BaPb4Te2S3 in Imm2 | r2SCAN (remark: doubtful: the cell and its end members may not have kept one structure) | energy of mixing from BaPb4Te5 and BaPb4S5 in the Immm structure: 43.45 meV/atom
orthorhombic BaPb4TeS4 in Imm2 | PET-OMat-S (machine-learned potential) (remark: doubtful: the cell and its end members may not have kept one structure) | energy of mixing from BaPb4Te5 and BaPb4S5 in the Immm structure: 11.23 meV/atom